HSE06 ΔSCF on r2SCAN geometries gives the O atom (of those within 4 Å) whose 1s level changes most at an O vacancy holding one H (charge -1; with two electrons trapped on metals) in amorphous In-Ga-Zn oxide (In:Ga:Zn = 2:1:2) (remark: not checked against measurements; a learned potential made the glass; most sites may ionize in a larger cell; some sites aren't minima in HSE06; some sites include a lasting rearrangement of the glass; most sites are probably less stable than at charge +1) a 1σ of the O 1s CLS (N = 25 sites) of 0.58 eV.
r2SCAN ΔSCF predicts that the O atom (of those within 4 Å) whose 1s level changes most at an O vacancy holding one H (charge +1) in amorphous oxide with a metal composition of In:Ga:Zn = 3:2:1 (remark: not checked against measurements; a learned potential made the glass; some sites include a lasting rearrangement of the glass) has a 1σ of the O 1s CLS (N = 25 sites) of 0.55 eV.
HSE06 ΔSCF on r2SCAN geometries predicts that a hydroxyl's O at interstitial H (charge -1; with two electrons trapped on metals) in amorphous oxide with a metal composition of In:Ga:Zn = 2:1:1 (remark: a learned potential made the glass; most sites may ionize in a larger cell; some sites aren't minima in HSE06; most sites include a lasting rearrangement of the glass; most sites are probably less stable than at charge +1) has a 1σ of the O 1s CLS (N = 33 sites) of 0.59 eV.
LAK ΔSCF on r2SCAN geometries predicts that the O atom (of those within 4 Å) whose 1s level changes most at an O vacancy holding one H (charge +1) in In-Zn-O in the amorphous phase (In:Zn at. ratio 1:5) (remark: not checked against measurements; a learned potential made the glass; some sites include a lasting rearrangement of the glass) has a 1σ of the O 1s CLS (N = 19 sites) of 0.37 eV.